Relaxed structures from a DFT study of interstitial H near the interface of Al2O3 on In-terminated InP(001)

They can include metastable forms and reference structures, such as a clean host or a free molecule. Learned potentials proposed many of the starting structures, and made any amorphous part.

A periodic cell (Al58H3In56O98P48, charge +1), relaxed in r2SCAN:
263
Lattice="11.8136 0 0 0 11.8136 0 0.3338 0.4991 31.6408" pbc="T T T"
In 0.437 0.198 0.058
In 8.966 3.106 0.187
In 2.734 3.34 0.22
In 11.555 6.267 0.169
In 6.098 11.772 0.321
In 2.978 9.145 0.904
In 8.919 9.236 0.914
P 7.391 1.737 1.649
P 4.534 4.731 1.552
P 10.28 4.682 1.714
P 1.531 1.738 1.804
P 1.413 7.452 1.777
P 7.327 7.48 1.773
P 10.636 10.789 1.857
P 4.593 10.647 2.005
In 5.904 3.243 3.132
In 8.959 0.313 3.201
In 11.82 3.216 3.191
In 3.087 6.095 3.192
In 2.99 0.342 3.344
In 8.854 6.129 3.281
In 0.071 9.117 3.284
In 5.996 8.983 3.363
P 4.544 1.771 4.737
P 10.37 1.78 4.74
P 1.561 4.644 4.665
P 7.389 4.629 4.724
P 10.4 7.597 4.713
P 7.509 10.575 4.684
P 4.431 7.59 4.778
P 1.575 10.568 4.762
In 6.008 0.226 6.171
In 11.859 0.252 6.174
In 3.013 3.199 6.199
In 8.891 3.21 6.228
In 0.098 6.131 6.165
In 5.955 6.12 6.217
In 8.95 9.098 6.193
In 3.014 9.107 6.263
P 1.54 1.711 7.667
P 7.448 1.698 7.698
P 4.481 4.656 7.699
P 10.415 4.678 7.667
P 1.531 7.607 7.696
P 7.45 7.625 7.662
P 4.524 10.588 7.685
P 10.41 10.575 7.676
In 3.022 0.241 9.147
In 11.875 3.184 9.146
In 8.943 6.161 9.136
In 8.935 0.224 9.163
In 5.968 3.183 9.162
In 3.015 6.135 9.165
In 5.982 9.093 9.157
In 11.864 9.088 9.158
P 4.492 1.713 10.643
P 10.421 1.695 10.642
P 1.52 4.677 10.639
P 7.47 4.678 10.613
P 4.516 7.592 10.634
P 1.531 10.573 10.62
P 7.46 10.558 10.646
P 10.403 7.612 10.659
In 11.875 0.205 12.139
In 6.002 0.255 12.103
In 2.999 3.198 12.089
In 8.95 3.206 12.079
In 6.018 6.141 12.123
In 11.875 6.135 12.149
In 2.995 9.062 12.051
In 8.913 9.071 12.13
P 4.495 10.524 13.484
P 1.526 1.739 13.583
P 7.487 1.757 13.57
P 4.517 4.644 13.564
P 10.41 4.633 13.633
P 1.534 7.646 13.617
P 10.362 10.548 13.624
P 7.49 7.584 13.664
In 3.042 12.012 14.915
In 3.07 6.152 14.998
In 5.992 9.164 15.017
In 8.938 0.295 15.08
In 11.835 3.13 15.137
In 5.967 3.168 15.062
In 11.789 9.038 15.117
In 8.946 6.056 15.158
P 4.673 1.433 16.442
P 1.434 10.719 16.416
P 1.659 4.62 16.466
P 4.573 7.609 16.502
P 7.328 10.751 16.503
P 10.43 1.628 16.69
P 7.424 4.572 16.651
P 10.501 7.425 16.722
In 3.091 2.893 17.636
In 2.893 9.072 17.596
In 8.864 9.109 17.6
In 6.319 6.444 17.965
In 0.387 0.419 18.226
In 8.839 2.976 18.158
In 0.52 6.043 18.209
In 6.017 0.321 18.46
O 1.435 7.846 18.463
O 7.287 8.126 18.604
O 1.485 2.116 18.768
O 7.747 1.4 19.171
O 4.44 3.317 19.174
H 9.547 4.051 19.318
O 2.532 10.058 19.425
O 8.602 10.23 19.437
O 4.245 0.659 19.785
O 3.41 6.038 19.812
O 5.549 10.232 19.793
O 0.628 4.754 19.896
Al 7.079 9.319 19.906
Al 4.601 4.832 20.011
O 6.078 5.831 19.989
Al 1.148 8.718 19.954
O 11.297 9.392 20.079
O 11.515 11.859 20.137
Al 1.067 3.053 20.189
Al 3.872 10.799 20.327
Al 10.076 10.729 20.357
Al 4.285 2.234 20.739
O 11.878 7.21 20.827
O 11.358 2.589 20.945
Al 7.974 1.372 20.961
O 6.238 2.078 21.221
O 2.543 3.014 21.197
Al 3.156 6.824 21.319
O 2.339 8.335 21.263
O 9.533 0.489 21.38
Al 0.408 5.641 21.417
O 7.137 8.269 21.37
O 4.771 3.983 21.588
Al 6.193 6.741 21.561
Al 10.901 8.48 21.649
O 8.48 3.056 21.715
Al 11.331 0.943 21.795
O 9.517 9.772 21.816
Al 6.684 3.655 22.026
O 7.263 11.794 22.033
Al 10.228 3.372 22.116
O 3.201 10.652 22.065
O 2.065 5.673 22.176
O 4.204 1.21 22.338
O 4.608 6.949 22.32
O 10.864 5.009 22.407
O 1.199 0.904 22.524
O 6.966 5.389 22.455
Al 5.88 0.881 22.646
Al 2.988 4.146 22.573
O 9.755 7.45 22.62
Al 8.347 8.591 22.715
O 0.331 9.191 22.762
Al 2.185 9.277 22.751
Al 8.907 11.337 22.963
Al 2.803 12.137 22.993
O 10.969 2.273 23.331
O 10.737 11.573 23.479
O 6.349 2.907 23.674
O 1.596 3.716 23.759
Al 10.19 6.175 23.776
Al 1.031 2.035 23.948
O 4.117 4.823 23.858
O 7.388 7.593 23.949
O 8.713 1.094 23.972
O 2.933 8.199 24.005
O 8.349 9.903 23.958
Al 7.395 5.872 24.094
Al 11.759 10.311 24.097
O 1.769 10.435 24.327
O 6.083 0.514 24.439
O 8.927 4.986 24.362
Al 3.845 6.635 24.367
O 2.766 1.286 24.499
O 11.775 6.378 24.545
Al 7.313 1.762 24.67
Al 5.235 3.856 24.749
Al 10.317 1.301 24.838
Al 1.162 5.088 24.851
O 12.079 1.236 25.321
O 6.479 4.99 25.319
Al 7.918 8.771 25.325
O 2.558 5.938 25.447
O 9.52 7.35 25.373
Al 2.332 9.124 25.404
O 10.948 9.521 25.434
O 5.048 7.167 25.594
O 6.218 9.677 25.575
O 10.358 3.099 25.832
Al 8.849 3.943 25.843
Al 11.352 7.74 25.81
Al 6.041 11.369 25.93
Al 3.578 1.407 26.05
O 7.811 2.533 26.113
O 4.574 2.926 26.06
O 9.642 12.131 26.307
O 0.984 4.272 26.418
O 1.15 8.338 26.408
Al 5.145 8.673 26.514
O 3.463 9.118 26.729
O 4.543 11.877 26.677
Al 5.993 5.946 26.779
O 7.319 7.198 26.827
O 8.586 9.46 26.871
Al 10.184 10.409 26.896
Al 0.673 0.904 26.974
Al 2.559 5.117 27.146
Al 9.181 6.665 27.073
Al 11.411 3.518 27.206
O 10.989 6.647 27.169
O 2.305 1.422 27.273
O 8.908 4.919 27.292
O 4.362 5.452 27.307
O 11.956 11.129 27.292
O 6.895 12.131 27.292
Al 8.461 1.193 27.435
Al 4.785 3.755 27.839
Al 2.264 8.196 27.893
O 11.487 1.941 28.002
O 6.438 4.513 28.028
O 1.772 6.43 28.075
O 5.895 8.989 28.129
Al 7.684 8.53 28.234
O 2.984 3.751 28.284
Al 5.33 0.497 28.45
Al 11.938 6.115 28.511
O 10.695 9.437 28.508
O 4.873 2.185 28.601
O 8.821 2.574 28.614
Al 8.024 4.17 28.738
H 3.874 6.676 28.672
O 8.925 7.281 28.708
O 11.603 4.402 28.77
Al 2.995 1.994 28.9
O 3.701 7.604 28.907
Al 12.032 10.463 28.908
O 9.171 12 28.86
O 1.798 9.614 28.995
O 3.649 12.032 29.235
Al 10.439 1.363 29.362
Al 5.112 8.395 29.617
Al 10.004 8.288 29.697
O 8.242 9.417 29.672
O 11.471 7.084 29.826
Al 2.988 10.61 29.922
Al 8.033 11.114 29.869
O 6.389 11.855 29.857
O 11.592 11.827 29.959
O 1.683 2.191 30.121
O 6.214 7.197 30.066
Al 0.509 3.524 30.167
O 8.068 4.687 30.482
O 4.26 9.562 30.586
O 10.832 2.56 30.71
H 4.224 3.132 30.761
O 1.237 4.773 31.179
O 10.341 8.445 31.426
O 2.143 10.969 31.411
In 6.807 6.151 31.633
O 8.276 11.333 31.599

A periodic cell (Al58H3In56O98P48, charge +1), relaxed in HSE06:
263
Lattice="11.8136 0 0 0 11.8136 0 0.3338 0.4991 31.6408" pbc="T T T"
In 6.439 5.64 0.04
In 0.441 0.185 0.068
In 8.954 3.112 0.188
In 2.718 3.346 0.235
In 11.539 6.268 0.173
In 6.106 11.757 0.348
In 2.971 9.14 0.884
In 8.914 9.214 0.921
P 4.527 4.7 1.594
P 7.401 1.726 1.662
P 10.277 4.676 1.721
P 1.528 1.727 1.807
P 1.413 7.451 1.78
P 7.334 7.462 1.804
P 10.63 10.767 1.866
P 4.585 10.626 2.009
In 8.963 0.299 3.213
In 5.912 3.218 3.157
In 11.817 3.205 3.194
In 3.078 6.09 3.203
In 2.99 0.328 3.346
In 8.86 6.112 3.302
In 0.071 9.106 3.295
In 5.992 8.972 3.373
P 4.537 1.753 4.748
P 10.373 1.769 4.746
P 1.554 4.636 4.671
P 7.391 4.616 4.738
P 10.401 7.589 4.726
P 7.503 10.566 4.692
P 4.429 7.58 4.785
P 1.572 10.561 4.768
In 6.005 0.214 6.181
In 11.859 0.244 6.181
In 3.009 3.192 6.201
In 8.894 3.196 6.235
In 0.095 6.122 6.175
In 5.954 6.11 6.222
In 8.946 9.09 6.198
In 3.011 9.098 6.265
P 1.537 1.705 7.671
P 7.446 1.689 7.702
P 4.477 4.649 7.701
P 10.413 4.668 7.673
P 1.53 7.599 7.7
P 7.447 7.616 7.665
P 4.52 10.577 7.69
P 10.407 10.569 7.678
In 3.02 0.234 9.147
In 11.875 3.178 9.15
In 8.94 6.152 9.137
In 8.933 0.216 9.165
In 5.966 3.176 9.161
In 3.015 6.129 9.166
In 5.98 9.085 9.159
In 11.862 9.083 9.157
P 4.489 1.707 10.64
P 10.417 1.69 10.641
P 1.52 4.671 10.64
P 7.465 4.671 10.612
P 4.513 7.588 10.636
P 1.529 10.568 10.619
P 7.456 10.553 10.645
P 10.4 7.607 10.655
In 5.996 0.249 12.098
In 11.875 0.204 12.132
In 2.999 3.191 12.086
In 8.944 3.199 12.076
In 6.015 6.136 12.119
In 11.874 6.136 12.141
In 2.994 9.06 12.05
In 8.911 9.066 12.125
P 4.489 10.527 13.485
P 1.528 1.732 13.581
P 7.479 1.751 13.564
P 4.516 4.639 13.559
P 10.406 4.636 13.618
P 1.532 7.644 13.613
P 10.361 10.545 13.612
P 7.484 7.583 13.658
In 3.04 12.01 14.924
In 3.071 6.149 14.987
In 5.985 9.161 15.01
In 8.929 0.281 15.063
In 11.834 3.138 15.114
In 5.965 3.166 15.056
In 8.947 6.058 15.145
In 11.793 9.048 15.106
P 4.673 1.437 16.445
P 1.426 10.725 16.424
P 1.659 4.616 16.453
P 4.564 7.61 16.493
P 7.325 10.744 16.496
P 7.421 4.58 16.637
P 10.414 1.641 16.655
P 10.504 7.43 16.702
In 3.088 2.895 17.636
In 2.877 9.065 17.591
In 8.855 9.096 17.583
In 6.31 6.444 17.959
In 8.82 2.966 18.137
In 0.351 0.459 18.2
In 0.527 6.041 18.192
In 6.023 0.317 18.458
O 1.426 7.842 18.467
O 7.283 8.12 18.591
O 1.473 2.132 18.756
O 7.742 1.395 19.17
O 4.425 3.325 19.174
H 9.534 4.02 19.308
O 2.578 10.026 19.425
O 8.626 10.203 19.424
O 4.26 0.658 19.784
O 3.406 6.04 19.826
O 5.58 10.248 19.79
O 0.616 4.762 19.886
Al 7.094 9.31 19.895
Al 4.593 4.833 20.02
O 6.067 5.833 19.981
Al 1.161 8.706 19.966
O 11.329 9.406 20.108
O 11.494 11.878 20.105
Al 1.066 3.063 20.184
Al 3.895 10.797 20.326
Al 10.086 10.723 20.356
Al 4.291 2.236 20.735
O 11.882 7.214 20.835
Al 7.977 1.377 20.963
O 11.365 2.594 20.951
O 6.241 2.094 21.21
O 2.542 3.017 21.191
Al 3.153 6.819 21.333
O 2.345 8.331 21.275
O 9.536 0.484 21.382
Al 0.402 5.642 21.414
O 7.142 8.26 21.36
O 4.77 3.981 21.589
Al 6.193 6.735 21.556
O 8.485 3.055 21.717
Al 10.916 8.485 21.659
Al 11.331 0.945 21.788
O 9.52 9.769 21.811
Al 6.689 3.656 22.023
Al 10.232 3.371 22.12
O 3.207 10.658 22.06
O 7.268 11.831 22.054
O 2.058 5.665 22.178
O 4.212 1.218 22.338
O 4.612 6.938 22.323
O 10.864 5.008 22.408
O 1.2 0.9 22.521
O 6.97 5.385 22.451
Al 2.984 4.141 22.57
O 9.764 7.452 22.619
Al 5.89 0.925 22.666
Al 8.355 8.588 22.705
O 0.34 9.189 22.774
Al 2.193 9.283 22.754
Al 8.913 11.343 22.965
Al 2.81 12.144 22.983
O 10.973 2.27 23.332
O 10.743 11.57 23.48
O 6.348 2.885 23.664
O 1.598 3.708 23.761
Al 10.192 6.183 23.783
Al 1.031 2.029 23.944
O 4.114 4.813 23.854
O 7.397 7.591 23.939
O 8.348 9.899 23.944
O 8.726 1.091 23.985
O 2.946 8.197 23.997
Al 7.401 5.872 24.09
Al 11.769 10.313 24.099
O 1.779 10.427 24.325
O 8.93 4.992 24.369
Al 3.853 6.63 24.358
O 6.091 0.519 24.457
O 2.768 1.276 24.498
O 11.779 6.375 24.548
Al 7.327 1.758 24.678
Al 5.236 3.849 24.74
Al 10.322 1.305 24.846
Al 1.167 5.088 24.844
O 0.267 1.24 25.322
O 6.477 4.986 25.302
Al 7.921 8.771 25.312
O 2.564 5.937 25.436
O 9.534 7.352 25.361
Al 2.343 9.113 25.394
O 10.961 9.527 25.438
O 5.058 7.166 25.579
O 6.226 9.686 25.59
O 10.364 3.108 25.839
Al 11.36 7.743 25.806
Al 8.856 3.95 25.853
Al 6.045 11.378 25.949
Al 3.58 1.409 26.051
O 7.819 2.541 26.111
O 4.577 2.927 26.053
O 9.646 12.14 26.324
O 0.984 4.288 26.415
O 1.159 8.342 26.4
Al 5.154 8.664 26.508
O 3.473 9.113 26.718
O 4.551 11.892 26.693
Al 5.999 5.946 26.763
O 7.327 7.204 26.798
O 8.6 9.465 26.85
Al 10.196 10.415 26.891
Al 0.671 0.915 26.976
Al 2.56 5.13 27.137
Al 9.183 6.677 27.061
Al 11.419 3.529 27.209
O 10.988 6.668 27.174
O 2.305 1.426 27.272
O 8.908 4.934 27.295
O 4.366 5.462 27.298
O 11.952 11.144 27.296
O 6.9 12.142 27.31
Al 8.466 1.208 27.449
Al 4.783 3.767 27.827
Al 2.268 8.209 27.885
O 11.492 1.954 28.005
O 6.437 4.528 28.016
O 1.772 6.443 28.067
O 5.9 8.95 28.129
Al 7.697 8.555 28.205
O 2.986 3.761 28.264
Al 5.334 0.525 28.466
Al 11.941 6.126 28.508
O 10.696 9.454 28.514
O 4.869 2.208 28.609
O 8.816 2.597 28.606
Al 8.016 4.186 28.741
H 3.867 6.688 28.658
O 8.917 7.299 28.694
O 11.615 4.414 28.768
Al 2.993 2.013 28.895
O 3.695 7.611 28.9
Al 12.032 10.479 28.908
O 9.166 12.031 28.89
O 1.801 9.634 28.98
O 3.654 12.052 29.24
Al 10.451 1.377 29.367
Al 5.106 8.386 29.622
O 8.232 9.437 29.644
Al 10.002 8.292 29.687
O 11.47 7.085 29.83
Al 2.992 10.624 29.911
Al 8.025 11.127 29.877
O 6.389 11.885 29.88
O 11.601 11.841 29.964
O 1.681 2.202 30.116
O 6.16 7.189 30.144
Al 0.507 3.53 30.171
O 8.047 4.685 30.496
O 4.252 9.566 30.575
O 10.821 2.579 30.707
H 4.198 3.19 30.745
O 1.228 4.771 31.196
O 10.319 8.436 31.417
O 2.144 10.968 31.401
O 8.256 11.295 31.613

A periodic cell (Al58H3In56O98P48, net moment 1 μB), relaxed in HSE06:
263
Lattice="11.8136 0 0 0 11.8136 0 0.3338 0.4991 31.6408" pbc="T T T"
In 0.546 0.126 0.075
In 8.995 3.009 0.12
O 7.864 10.777 0.106
In 11.683 6.021 0.203
In 2.829 3.375 0.43
In 6.063 11.815 0.437
In 2.94 9.047 1.007
In 8.829 9.175 1.025
P 4.466 4.978 1.56
P 7.37 1.8 1.669
P 10.2 4.642 1.74
P 1.472 1.732 1.843
P 10.607 10.741 1.808
P 1.307 7.419 1.865
P 7.163 7.594 2
P 4.499 10.659 2.05
In 5.811 3.402 3.045
In 8.927 0.318 3.174
In 11.761 3.214 3.242
In 2.981 6.036 3.277
In 8.783 6.166 3.324
In 11.817 9.129 3.332
In 2.937 0.368 3.394
In 5.893 9.132 3.551
P 4.514 1.848 4.71
P 7.324 4.649 4.74
P 10.31 1.765 4.759
P 1.45 4.644 4.763
P 4.325 7.614 4.833
P 10.335 7.623 4.763
P 1.513 10.587 4.798
P 7.473 10.691 4.774
In 5.945 0.337 6.207
In 11.806 0.269 6.206
In 2.973 3.213 6.219
In 8.826 3.221 6.225
In 5.894 6.16 6.222
In 11.829 6.16 6.227
In 8.885 9.137 6.226
In 2.942 9.13 6.312
P 1.492 1.731 7.687
P 7.398 1.757 7.747
P 4.433 4.688 7.714
P 10.332 4.689 7.692
P 1.462 7.637 7.741
P 7.388 7.654 7.679
P 4.47 10.639 7.691
P 10.356 10.603 7.708
In 2.969 0.268 9.167
In 8.884 0.26 9.179
In 5.916 3.239 9.192
In 11.825 3.212 9.151
In 2.968 6.164 9.175
In 8.874 6.186 9.151
In 5.924 9.136 9.157
In 11.808 9.126 9.19
P 4.441 1.748 10.648
P 1.474 4.703 10.637
P 7.412 4.718 10.646
P 4.468 7.628 10.638
P 1.48 10.609 10.644
P 7.41 10.587 10.646
P 10.374 1.729 10.651
P 10.352 7.632 10.66
In 5.955 0.288 12.092
In 2.955 3.232 12.088
In 8.908 3.241 12.085
In 5.957 6.183 12.141
In 11.832 6.164 12.142
In 2.943 9.086 12.056
In 8.875 9.102 12.116
In 11.832 0.254 12.153
P 4.444 10.564 13.465
P 1.481 1.797 13.59
P 7.439 1.785 13.555
P 4.458 4.675 13.57
P 10.377 4.666 13.624
P 7.471 7.609 13.646
P 1.497 7.656 13.614
P 10.326 10.572 13.609
In 3.017 0.264 14.896
In 8.891 0.313 15.046
In 5.923 3.197 15.047
In 2.983 6.135 15.028
In 5.963 9.192 14.951
In 11.751 9.053 15.097
In 11.823 3.217 15.154
In 8.938 6.096 15.156
P 4.629 1.487 16.43
P 4.594 7.597 16.416
P 1.402 10.75 16.357
P 7.267 10.775 16.452
P 10.383 1.671 16.627
P 7.412 4.588 16.614
P 1.555 4.708 16.576
P 10.488 7.463 16.715
In 2.952 9.12 17.42
In 8.797 9.113 17.503
In 3.032 2.941 17.632
In 6.3 6.438 17.935
In 0.3 0.456 18.131
In 8.811 2.991 18.137
In 6.039 0.347 18.426
In 0.475 6.164 18.44
O 1.494 7.943 18.352
O 7.283 8.103 18.57
O 1.493 2.029 18.753
O 7.76 1.397 19.123
O 4.412 3.298 19.14
H 9.565 4.045 19.279
O 2.698 10.118 19.294
O 8.628 10.209 19.331
O 4.32 0.658 19.739
O 3.338 5.957 19.665
Al 1.329 8.987 19.739
O 5.639 10.237 19.804
O 0.663 4.58 19.887
O 6.033 5.809 19.934
Al 7.135 9.279 19.894
Al 4.564 4.8 19.985
O 11.445 9.338 20.003
O 11.513 11.781 20.048
Al 1.096 2.906 20.214
Al 10.1 10.629 20.295
Al 3.983 10.822 20.307
O 11.711 6.926 20.605
Al 4.355 2.213 20.718
Al 7.945 1.401 20.931
O 11.392 2.446 20.996
O 6.229 2.161 21.104
Al 3.05 6.771 21.138
O 2.259 8.303 21.094
O 2.566 2.909 21.207
O 9.51 0.425 21.306
Al 0.406 5.473 21.373
O 7.136 8.203 21.356
Al 6.165 6.689 21.504
Al 10.965 8.32 21.483
O 4.72 3.989 21.57
O 9.555 9.513 21.571
O 8.512 3.035 21.684
Al 11.36 0.765 21.754
O 3.172 10.623 21.975
Al 10.238 3.232 22.123
Al 6.672 3.65 22.099
O 2.067 5.616 22.125
O 4.508 6.866 22.122
O 7.287 11.945 22.117
O 4.249 1.153 22.318
O 10.897 4.866 22.392
O 1.221 0.877 22.526
O 6.883 5.416 22.52
Al 3.027 4.046 22.567
O 9.855 7.367 22.615
Al 8.456 8.537 22.637
Al 2.155 9.227 22.62
O 0.336 9.019 22.675
Al 5.925 1.052 22.772
Al 8.943 11.492 22.969
Al 2.836 12.112 22.971
O 10.84 11.428 23.164
O 10.949 2.287 23.444
O 6.462 2.652 23.548
Al 10.211 6.004 23.637
O 1.586 3.688 23.756
O 2.884 8.076 23.782
O 8.528 9.956 23.811
Al 0.994 2.006 23.933
O 4.111 4.708 23.861
Al 3.799 6.525 23.968
O 7.6 7.684 23.997
Al 11.762 10.196 23.957
O 8.81 1.072 24.127
Al 7.17 6.001 24.218
O 1.775 10.292 24.231
O 8.882 5.171 24.404
O 2.763 1.184 24.527
O 6.117 0.406 24.552
O 11.671 6.323 24.616
Al 7.305 1.698 24.743
O 5.308 6.849 24.815
Al 1.146 5.071 24.851
Al 10.255 1.631 25.091
Al 2.389 8.934 25.246
Al 8.18 8.94 25.237
Al 5.013 4.438 25.341
O 12.038 1.39 25.394
O 6.734 4.734 25.382
O 2.573 5.931 25.37
O 10.99 9.546 25.4
O 6.362 9.559 25.572
O 9.437 7.568 25.732
Al 8.485 4.105 25.843
Al 11.352 7.747 25.877
Al 3.659 1.344 26.048
O 10.19 3.313 25.968
Al 5.403 8.161 26.003
Al 6.064 11.238 26.032
O 4.601 2.892 26.123
O 7.809 2.468 26.175
O 1.008 4.266 26.44
O 1.235 8.292 26.382
O 3.722 8.695 26.373
O 9.718 0.449 26.474
O 4.555 11.784 26.732
O 8.597 9.718 26.831
O 4.472 5.266 26.939
Al 10.273 10.516 26.855
Al 0.735 0.967 26.984
Al 2.575 5.06 27.127
Al 9.306 6.643 27.216
O 6.528 7.43 27.224
O 12.05 11.162 27.232
O 2.378 1.41 27.3
Al 11.387 3.598 27.252
O 11.07 6.59 27.269
O 8.634 5.048 27.357
O 6.924 12.054 27.392
Al 8.413 1.261 27.554
Al 2.595 8.049 27.748
Al 4.797 3.607 27.875
O 11.535 1.995 28.033
Al 5.51 6.257 28.113
O 1.909 6.407 28.114
Al 7.645 8.919 28.167
O 3.064 3.775 28.34
O 10.816 9.409 28.417
Al 5.379 12.157 28.528
O 4.875 2.058 28.636
O 6.161 4.634 28.601
Al 12.068 6.18 28.63
O 4.173 7.442 28.57
O 8.772 7.471 28.634
O 6.05 9.618 28.585
O 8.503 2.645 28.661
Al 7.916 4.236 28.812
O 11.688 4.451 28.832
O 2.018 9.499 28.836
Al 0.426 10.343 28.754
Al 3.056 1.902 28.94
O 9.233 12.147 29.043
O 3.687 11.92 29.321
Al 10.705 1.197 29.413
Al 9.945 8.416 29.63
Al 5.152 8.53 29.557
O 8.459 9.606 29.624
O 11.539 7.199 29.922
O 11.822 11.675 29.889
Al 3.023 10.487 29.972
Al 8.055 11.242 29.993
O 6.438 12.007 30.009
O 1.724 2.119 30.116
O 6.121 7.072 30.117
Al 0.589 3.47 30.172
O 8.509 4.832 30.367
O 10.928 2.464 30.709
O 4.153 9.332 30.701
H 5.59 6.569 30.761
H 4.188 3.004 30.946
O 1.29 4.724 31.204
O 9.74 8.105 31.375
O 2.124 10.816 31.43
In 8.079 6.643 31.472
